DFT results

| crystal | space group | system | theory | remark | result |
|---|---|---|---|---|---|
| alpha-germanium | - | substitutional Cr atom (CrGe), at the measured lattice, charge -1, spin 3/2, about C3v symmetry, nucleus: Ge with 3 Ge at 2.43 Å and 1 Cr at 2.45 Å, 2.45 Å from the atom with the most spin | r2SCAN on HSE06 geometries | may be spin-contaminated; sensitive to the k-mesh | net spin on the atom (in its Voronoi cell) -0.017 electrons |
| cuprite cuprous oxide | - | H in an interstitial position (H_i), total magnetic moment 0 μB for q = +1 and 1 μB for q = 0, metastable configuration at q = +1 | DFT (r2SCAN) | this method missed its lab check | transition level above valence band (+1/0) 0.07 eV; transition level below conduction band (+1/0) 0.72 eV |
| subsurface interstitial F under the Si-terminated hexagonal MoSi2(10-11) surface | - | the most weakly bound atom of an adsorbed layer of 9.8 F atoms/nm² (7 per cell), with the others left on the surface, most stable site up to 2.15 Å deep | rev-vdW-DF2 | a whole plane shifted sideways, so it may depend on the slab's size | largest displacement of a host atom (in the cell, from all its F atoms together) 1.50 Å; strain energy of the host lattice (in the cell, from all its F atoms together) 4.39 eV |
| amorphous HfF4 (a-HfF4) | - | reaction Hf(OCH3)3* + F* → Hf vacancy + HfF(OCH3)3(g) at a top Hf atom (originally bonded to 6 F), 1.39 nm^2 surface supercell | rev-vdW-DF2//r2SCAN+rVV10 | not checked against measurements; one site of one small amorphous model | desorption energy of the etch product 3.14 eV |
| amorphous indium gallium zinc oxide with an atomic ratio of In:Ga:Zn = 5:1:3 | - | O atom (bonded to 1 In, 1 Ga and 2 Zn; 2.78 Å from the defect) at an O vacancy holding two H (charge +2; as one H on metal and a hydroxyl; the missing O was bonded to 2 In, 1 Ga and 1 Zn; nearest metals In at 2.2 Å, Zn at 2.2 Å, In at 2.3 Å, Ga at 2.3 Å and In at 3.4 Å) | DFT (r2SCAN) | such values missed their lab check; a learned potential made the glass | quadrupole coupling C_Q of ¹⁷O -2.13 MHz; field-gradient asymmetry η 0.59 |
| the second transition state in the aqueous oxidation of the Si-Si bond of SiF-Si at a corner of a ten-atom cage cut from silicon and capped with H, as on a (111) face (a cluster model of silicon) by H2O2 with NH3 | - | 3 further explicit waters, etchant at 1 mol/L, its parts already together, multistep oxidation; at this point: Si-O forms, Si-Si breaks, O-O breaks and H transfer | B3LYP-D4/C-PCM | - | Si-Si distance (bond to the leaving group) 2.505 Å; magnitude of the imaginary frequency 388 cm-1 |
| monoclinic zirconia | P2_1/c | Cl on the O site (ClO), q = -1, 3-coordinate O site, point group C1 | PBEsol at r2SCAN's lattice | - | mean distance from Cl to 2 Zr neighbours (for the defect's Cl) 2.438 Å |
| amorphous indium zinc oxide with an atomic In:Zn ratio of 1:2 | - | In atom (bonded to 6 O; 3.38 Å from the defect) at interstitial H (charge -1; as H on metal; nearest metals Zn at 1.6 Å, Zn at 1.9 Å, In at 2.2 Å, Zn at 3.0 Å and In at 3.4 Å) | DFT (r2SCAN) | not checked against measurements; a learned potential made the glass; usually not the lowest form at this charge; without the cell's charged background, about 0.2 eV higher per unit of positive charge; with the core hole its sign may differ | initial-state In 1s binding-energy shift (relative to its element's mean in the defect-free film) -0.27 eV; initial-state In 1s binding-energy shift (relative to the same atom without the defect) -0.24 eV |
| amorphous indium gallium oxide with an atomic In:Ga ratio of 1:2 | - | Ga atom (bonded to 5 O; 3.92 Å from the defect) (the higher in coupling of 2 such) at an O vacancy holding one H (charge +1; as H on metal; the missing O was bonded to 3 In and 1 Ga; nearest metals Ga at 1.9 Å, In at 2.1 Å, In at 2.3 Å, In at 2.7 Å and In at 3.6 Å) | LAK on r2SCAN geometries | such values missed their lab check; a learned potential made the glass | quadrupole coupling C_Q of ⁷¹Ga -11.6 MHz |
| HfO2 | Pca21 | Sr on Hf's site next to a vacancy of O, charge +1, spin 1/2, on the O site with 3 Hf at a mean 2.10 Å, about C1 symmetry, nucleus: O with 3 Hf at 2.12 to 2.16 Å and 1 Sr at 2.72 Å, 2.66 Å from the atom with the most spin | DD-PBE0 on HSE06 geometries | this charge is never the stable one; the electron may be partly the host's own | isotropic ¹⁷O hyperfine coupling a -5.71 MHz; axial ¹⁷O hyperfine coupling b (A∥ = a + 2b) -3.77 MHz; net spin on the atom (in its Voronoi cell) 0.020 electrons |
| BPSG (Si28B6P4O75 model, Si:B:P = 14:3:2) | - | reaction B-O + H2S → B-SH + H-O of one molecule with one B-O bond, for one 1.37 Å B–O bond chosen for a low-energy transition state, attacked B bonded to 3 O, leaving O bonded to 1 B and 1 Si with a bond angle of 118° | PBE0-D3(BJ) on r2SCAN+rVV10 geometries | the glass is a bond-switching model; the attacked bond doesn't fully break | calculated gap of the cell at Γ (in the product) 5.91 eV |
| wurtzite gallium nitride | - | defect pair of Mn on the Ga site and Li in an interstitial position (Mn_Ga–Li_i), charge +1, spin 2, about C1 symmetry, nucleus: Ga with 4 N at 1.89 to 2.01 Å and 1 Li at 2.33 Å, 3.4 Å from the atom with the most spin | r2SCAN on HSE06 geometries | - | quadrupole coupling eQVzz/h of ⁶⁹Ga -23.5 MHz; net spin on the atom (in its Voronoi cell) 0.011 electrons |
| ScAl | Pm-3m | vacancy-mediated Mo diffusion, starting from Mo_Sc + V_Sc, lowest-energy pair with Mo moved to the Al site | PBEsol on r2SCAN geometries | not checked against measurements; the host rearranges differently round the pair and the lone vacancy | solute-vacancy binding energy (positive if they attract) 0.54 eV |
| bromellite (beryllium oxide) | - | Ga on the Be site (GaBe), q = -1, defect density 1×10²⁰ cm⁻³, without phonon-carrier scattering, orientational average | HSE06 (partly with r2SCAN force constants) + T-matrix and Boltzmann transport | the same calculation in r2SCAN missed its lab check on dopants that give free carriers | lattice thermal conductivity at 300 K (with only the defect's mass change) 199 W/(m K) |
| the aqueous cleavage of the Ge-O bond of Ge(SiH3)3-OH (a cluster model of SiGe) by F⁻ | - | 3 further explicit waters, etchant at 1 mol/L, associative path | r2SCAN-D4/SMD//B3LYP-D4 | this method missed its lab check | Gibbs energy of the reactant complex relative to the separated reactants (25 °C) 20.9 kJ/mol; Gibbs energy of the first intermediate relative to the separated reactants (adduct, 25 °C) 35.8 kJ/mol; Gibbs energy of the second intermediate relative to the separated reactants (adduct, 25 °C) 68.5 kJ/mol; Gibbs energy of the product complex relative to the separated reactants (25 °C) 74.7 kJ/mol |
| InP | F-43m | Mn on In's site at the In core of the perfect 60° dislocation, Burgers vector 1/2⟨110⟩, line along ⟨110⟩, glide plane (111), core structure: glide set, with a 5/7 ring and a single period, one defect per 16.7 Å of line | DFT (r2SCAN) | - | distance from Mn to its nearest atom (in the bulk, charge -1) 2.46 Å; Löwdin charge of Mn (in the bulk, charge -1) 1.09 e; Hirshfeld moment of Mn (in the bulk, charge -1) 4.35 μB |
| wurtzite Al0.67Sc0.33N(0001) capacitor with short-circuited Mo(110) electrodes | - | 8 cation planes thick, ordered alloy with zigzag chains of the rarer cation, bcc Mo strained to fit the film, single domain, with 1/3 F added for each outermost cation at its top interface | LDA on r2SCAN+rVV10 geometries | not checked against measurements; an interface reacted; such voltages were far off in lab checks, mostly with the wrong sign | built-in voltage (top electron barrier minus bottom, at zero displacement field) 0.02 V |
| perovskite CaTiO3:K,Nb with 1 K_Ca and 1 Nb_Ti per 8 formula units | - | one SQS supercell relaxed to zero stress, P1 symmetry | r2SCAN+rVV10 | not checked against measurements | mean bond length of Nb 1.975 Å; shortest bond of Nb 1.942 Å; effective coordination number of Nb 6; largest displacement of Nb from its ideal site 0.07 Å; largest displacement of O from its ideal site 0.49 Å |
| reaction Cu(hfac)(cod)(g) + 3/8 Si2H6(g) → Cu(s) + 3/4 SiH3OC(CF3)(CHC(CF3)(O))(g) + 5/8 cyclo[CH2CHCHCH2CHCHCHCH](g) + 3/8 cyclo[CHCHCHCHCHCHCHCH](g) + 3/8 C2H4(g) + 1/2 CO(g) + 3/2 HF(g) | - | cod: 1,5-cyclooctadiene, hfac: hexafluoroacetylacetonate | optB88-vdW//rev-vdW-DF2 | this method missed its lab check, putting depositions too far uphill | electronic reaction energy 1.26 eV; reaction free energy with each gas at 1 bar (200 °C) -1.11 eV; reaction free energy with each gas at 1 bar (300 °C) -1.56 eV; reaction free energy with each gas at 1 bar (400 °C) -2.00 eV |
| dissociation of adsorbed Si3H8 into SiH3SiH2SiH2* and H* on Si-terminated NiSi2(111) bearing 7.8 CO per nm² | - | cell cross-section 1.15 nm^2 | harmonic transition-state theory on rev-vdW-DF2 | this method missed its lab check on clean surfaces' barriers; the layer has a lower arrangement that the search missed; the surface itself rearranges; counts from the reactant's rearranged layer; the top may be too high, as its layer is in a higher form than the reactant's; the layer is metastable; any barrier to entering the layer is left out | log10 of the reaction probability per collision from the gas (300 °C, if the layer doesn't block it) -6.8 |
| a Si vacancy near the interface of nitrided SiO2 on Si0.75Ge0.25(110) strained to Si | - | 2.7 Å into the Si0.75Ge0.25 from interface 1, at a site bonded to 2 Ge + 2 Si | HISS | one site in one model; a nearby site is lower; a lower state of another sort isn't counted; the defect moves or rebonds away from this site; includes a wider rearrangement of the stack; its rebonding leaves an atom further out short of a bond; not converged with the cell's size; the same calculation in HSE06 missed its lab check | effective correlation energy U (charge +1) 0.60 eV; effective correlation energy U (charge 0) 0.68 eV |
| polar o-Hf0.5Zr0.5O2 with 12.5% of the cations replaced by Tm and 3.12% of the O sites left vacant as compensation | - | cell relaxed to zero stress, single Hf14Zr14Tm4O62 SQS, all units switched together through Pbcm, oxygen penetrating the cation planes | HSE06 on r2SCAN+rVV10 geometries | not checked against measurements | switching barrier 192.1 meV per formula unit |
| clean h-La2O3(0001) surface | - | ordered monolayer of the carboxylic acid C7H6O2 (R-COOH → RCOO* + H*, R = phenyl, H* on a surface anion), Γ = 2.99 molecules nm⁻², 2/cell | rev-vdW-DF2 | this kind of calculation missed its lab check; such tilts were far too large; includes a rearrangement of the surface | mean tilt of the tails from the surface normal 45 degrees |
| conversion of aqueous [Ba(H2O)9]²⁺ to [Ba(C5H7O2)(H2O)7]⁺ with uptake of one C5H7O2⁻ and loss of 2 H2O | - | ligand, in any protonation state: acetylacetonate | ωB97M-V/C-PCM//B3LYP-D4 with no outer waters | the same calculation in ωB97M-V/SMD missed its lab check | log10 of the binding constant at 25 °C 7.3 |